{"compound": "subsurface interstitial C under the Al-terminated RuAl(100) surface", "system": "1.4 C atoms/nm², most stable site 2.15 to 4.3 Å deep", "method": "r2SCAN+rVV10 on rescaled rev-vdW-DF2 geometries", "remark": "the same calculation in rev-vdW-DF2 missed its lab check on pure metals", "ΔE_abs of C vs. gas-phase CH4 − 2 H2 (negative = exothermic) [eV]": 2.50, "energy referenced to carbon adsorbed on the surface [eV]": -0.18}
{"compound": "atomic phosphorus occupying a subsurface interstice of aluminum/scandium-terminated Al3Sc(111)", "system": "1.1 phosphorus atoms per nm², in the most stable of the sites lying up to 2.15 Å under the surface", "method": "BEEF-vdW on rescaled rev-vdW-DF2 geometries", "remark": "the same calculation in rev-vdW-DF2 missed its lab check on pure metals; a host atom moved far off its site; metastable, as a structure with a displaced host atom lies over 1 eV lower", "absorption energy of P relative to PH3(g) − 3/2 H2(g) (negative = exothermic) [eV]": 0.40, "energy referenced to phosphorus adsorbed on the surface [eV]": 1.70}
{"compound": "subsurface carbon occupying an interstitial position in Ru(10-10)", "system": "1.4 carbon atoms per nm², in the most stable of the sites lying up to 2.15 Å under the surface", "method": "rev-vdW-DF2", "remark": "this method missed its lab check on pure metals", "ΔE_abs of C vs. gas-phase CH4 − 2 H2 (negative = exothermic) [eV]": 2.18, "energy referenced to carbon adsorbed on the surface [eV]": 0.74}
{"compound": "subsurface carbon occupying an interstitial position in Rh(111)", "system": "C areal density 1.8 nm⁻², energetically preferred site between 2.15 and 4.3 Å deep", "method": "r2SCAN+rVV10 on rescaled rev-vdW-DF2 geometries", "remark": "the same calculation in rev-vdW-DF2 missed its lab check on pure metals; the slab may have a lower magnetic state", "ΔE_abs of C vs. gas-phase CH4 − 2 H2 (negative = exothermic) [eV]": 2.29, "energy referenced to carbon adsorbed on the surface [eV]": 0.81}
{"compound": "subsurface interstitial F under the Al/Co-terminated CoAl(110) surface", "system": "1.5 F atoms/nm², most stable site up to 2.15 Å deep", "method": "r2SCAN+rVV10 on rescaled rev-vdW-DF2 geometries", "remark": "the same calculation in rev-vdW-DF2 missed its lab check on pure metals; the slab may have a lower magnetic state", "fluorine incorporation energy for μ_F = E(HF) − ½ E(H2) (gas-phase references, negative if exothermic) [eV]": 3.27, "energy referenced to fluorine adsorbed on the surface [eV]": 4.30}
{"compound": "atomic phosphorus incorporated interstitially just below the Al-terminated (110) facet of Al3Ta", "system": "P areal density 1.4 nm⁻², energetically preferred site between 2.15 and 5 Å deep", "method": "BEEF-vdW on rescaled rev-vdW-DF2 geometries", "remark": "the same calculation in rev-vdW-DF2 missed its lab check on pure metals; metastable, as a structure with a displaced host atom lies over 1 eV lower", "absorption energy of P relative to PH3(g) − 3/2 H2(g) (negative = exothermic) [eV]": 3.70, "energy referenced to phosphorus adsorbed on the surface [eV]": 4.54}
{"compound": "subsurface interstitial S under the Si-terminated C54-TiSi2(111) surface", "system": "axes a < b < c, 1.5 S atoms/nm², most stable site up to 2.15 Å deep", "method": "r2SCAN+rVV10 on rescaled rev-vdW-DF2 geometries", "remark": "the same calculation in rev-vdW-DF2 missed its lab check on pure metals; the clean surface is partly reconstructed; a host atom moved far off its site; metastable, as a structure with a displaced host atom lies lower", "E_abs (S reference: H2S(g) − H2(g), exothermic if < 0) [eV]": 2.02, "energy referenced to sulfur adsorbed on the surface [eV]": 3.35}
{"compound": "atomic hydrogen occupying a subsurface interstice of aluminum/rhodium-terminated RhAl(110)", "system": "1.3 hydrogen atoms per nm², in the most stable of the sites lying up to 2.15 Å under the surface", "method": "RPBE on rescaled rev-vdW-DF2 geometries", "remark": "the same calculation in rev-vdW-DF2 missed its lab check on pure metals", "absorption energy of H relative to ½ H2(g) (negative = exothermic) [eV]": 0.86, "energy referenced to hydrogen adsorbed on the surface [eV]": 1.17}
{"compound": "Cl at a subsurface interstitial site of Al-terminated θ-CuAl2(001)", "system": "1.4 chlorine atoms per nm², in the most stable of the sites lying up to 2.15 Å under the surface", "method": "RPBE on rescaled rev-vdW-DF2 geometries", "remark": "the same calculation in rev-vdW-DF2 missed its lab check on pure metals", "chlorine incorporation energy for μ_Cl = E(HCl) − ½ E(H2) (gas-phase references, negative if exothermic) [eV]": 2.72, "energy referenced to chlorine adsorbed on the surface [eV]": 4.01}
{"compound": "subsurface nitrogen occupying an interstitial position in Cu(111)", "system": "N areal density 2.0 nm⁻², energetically preferred site between 2.15 and 4.3 Å deep", "method": "RPBE on rescaled rev-vdW-DF2 geometries", "remark": "the same calculation in rev-vdW-DF2 missed its lab check on pure metals", "absorption energy of N relative to NH3(g) − 3/2 H2(g) (negative = exothermic) [eV]": 3.17, "energy referenced to nitrogen adsorbed on the surface [eV]": 0.66}
{"compound": "subsurface interstitial N under the Al(111) surface", "system": "2.0 N atoms/nm², most stable site 2.15 to 4.3 Å deep", "method": "RPBE on rescaled rev-vdW-DF2 geometries", "remark": "the same calculation in rev-vdW-DF2 missed its lab check on pure metals", "absorption energy of N relative to NH3(g) − 3/2 H2(g) (negative = exothermic) [eV]": 0.41, "energy referenced to nitrogen adsorbed on the surface [eV]": 0.30}
{"compound": "subsurface interstitial H under the Ir(111) surface", "system": "1.7 H atoms/nm², most stable site 2.15 to 4.3 Å deep", "method": "rev-vdW-DF2", "remark": "this method missed its lab check on pure metals", "absorption energy of H relative to ½ H2(g) (negative = exothermic) [eV]": 1.04, "energy referenced to hydrogen adsorbed on the surface [eV]": 1.53}
{"compound": "subsurface interstitial H under the Pd(100) surface", "system": "1.6 H atoms/nm², most stable site up to 2.15 Å deep", "method": "RPBE on rescaled rev-vdW-DF2 geometries", "remark": "the same calculation in rev-vdW-DF2 missed its lab check on pure metals", "absorption energy of H relative to ½ H2(g) (negative = exothermic) [eV]": -0.03, "energy referenced to hydrogen adsorbed on the surface [eV]": 0.28}
{"compound": "subsurface silicon occupying an interstitial position in Mo(111)", "system": "Si areal density 1.9 nm⁻², energetically preferred site between 2.15 and 4.3 Å deep", "method": "rev-vdW-DF2", "remark": "this method missed its lab check on pure metals", "absorption energy (Si taken from solid Si, negative if exothermic) [eV]": 4.78, "energy referenced to silicon adsorbed on the surface [eV]": 6.39}
{"compound": "subsurface interstitial O under the Ru/Si-terminated CsCl-type RuSi(110) surface", "system": "1.4 oxygen atoms per nm², in the most stable of the sites lying up to 2.15 Å under the surface", "method": "r2SCAN+rVV10 on rescaled rev-vdW-DF2 geometries", "remark": "the same calculation in rev-vdW-DF2 missed its lab check on pure metals", "E_abs (O reference: H2O(g) − H2(g), exothermic if < 0) [eV]": 3.28, "energy referenced to oxygen adsorbed on the surface [eV]": 3.55}
{"compound": "subsurface interstitial P under the Ni/Si-terminated NiSi(111) surface", "system": "axes b < a < c, 1.3 P atoms/nm², most stable site 2.15 to 4.3 Å deep", "method": "RPBE on rescaled rev-vdW-DF2 geometries", "remark": "the same calculation in rev-vdW-DF2 missed its lab check on pure metals; metastable, as a structure with a displaced host atom lies over 1 eV lower", "absorption energy of P relative to PH3(g) − 3/2 H2(g) (negative = exothermic) [eV]": 3.39, "energy referenced to phosphorus adsorbed on the surface [eV]": 4.28}
{"compound": "interstitial S in the subsurface of Si-terminated tetragonal MoSi2(112)", "system": "1.2 sulfur atoms per nm², in the most stable of the sites lying up to 2.15 Å under the surface", "method": "r2SCAN+rVV10 on rescaled rev-vdW-DF2 geometries", "remark": "the same calculation in rev-vdW-DF2 missed its lab check on pure metals; metastable, as a structure with a displaced host atom lies over 1 eV lower", "E_abs (S reference: H2S(g) − H2(g), exothermic if < 0) [eV]": 4.22, "energy referenced to sulfur adsorbed on the surface [eV]": 5.55}
{"compound": "subsurface interstitial B under the ferromagnetic Co(0001) surface", "system": "2.1 boron atoms per nm², in the most stable of the sites lying up to 2.15 Å under the surface", "method": "r2SCAN+rVV10 on rescaled rev-vdW-DF2 geometries", "remark": "the same calculation in rev-vdW-DF2 missed its lab check on pure metals", "absorption energy of B relative to BH3(g) − 3/2 H2(g) (negative = exothermic) [eV]": -0.24, "energy referenced to boron adsorbed on the surface [eV]": -0.19}
{"compound": "atomic hydrogen occupying a subsurface interstice of aluminum/nickel-terminated NiAl(110)", "system": "H areal density 1.4 nm⁻², energetically preferred site between 2.15 and 4.3 Å deep", "method": "r2SCAN+rVV10 on rescaled rev-vdW-DF2 geometries", "remark": "the same calculation in rev-vdW-DF2 missed its lab check on pure metals", "absorption energy of H relative to ½ H2(g) (negative = exothermic) [eV]": 0.77, "energy referenced to hydrogen adsorbed on the surface [eV]": 1.24}
{"compound": "atomic sulfur occupying a subsurface interstice of aluminum/iridium-terminated IrAl(110)", "system": "S areal density 2.0 nm⁻², energetically preferred site between 2.15 and 4.3 Å deep", "method": "r2SCAN+rVV10 on rescaled rev-vdW-DF2 geometries", "remark": "the same calculation in rev-vdW-DF2 missed its lab check on pure metals; a whole plane shifted sideways, so it may depend on the slab's size", "E_abs (S reference: H2S(g) − H2(g), exothermic if < 0) [eV]": 5.96, "energy referenced to sulfur adsorbed on the surface [eV]": 7.53}
{"compound": "subsurface interstitial F under the Pt(111) surface", "system": "2.1 F atoms/nm², most stable site up to 2.15 Å deep", "method": "rev-vdW-DF2", "remark": "this method missed its lab check on pure metals; metastable, as a structure with a displaced host atom lies lower", "fluorine incorporation energy for μ_F = E(HF) − ½ E(H2) (gas-phase references, negative if exothermic) [eV]": 4.61, "energy referenced to fluorine adsorbed on the surface [eV]": 3.91}
{"compound": "subsurface interstitial P under the Al-terminated γ-TiAl(110) surface", "system": "indices of the four-atom cell, 1.5 P atoms/nm², most stable site up to 2.15 Å deep", "method": "RPBE on rescaled rev-vdW-DF2 geometries", "remark": "the same calculation in rev-vdW-DF2 missed its lab check on pure metals", "absorption energy of P relative to PH3(g) − 3/2 H2(g) (negative = exothermic) [eV]": 0.53, "energy referenced to phosphorus adsorbed on the surface [eV]": 1.66}
{"compound": "atomic nitrogen incorporated interstitially just below the Si-terminated (021) facet of ZrSi2", "system": "axes c < a < b, 1.6 N atoms/nm², most stable site up to 2.58 Å deep", "method": "rev-vdW-DF2", "remark": "this method missed its lab check on pure metals; a host atom moved far off its site", "absorption energy of N relative to NH3(g) − 3/2 H2(g) (negative = exothermic) [eV]": 0.78, "energy referenced to nitrogen adsorbed on the surface [eV]": 1.09}
{"compound": "subsurface interstitial O under the ferromagnetic Ni(111) surface", "system": "O areal density 2.1 nm⁻², energetically preferred site between 2.15 and 4.3 Å deep", "method": "rev-vdW-DF2", "remark": "this method missed its lab check on pure metals", "E_abs (O reference: H2O(g) − H2(g), exothermic if < 0) [eV]": 2.74, "energy referenced to oxygen adsorbed on the surface [eV]": 2.84}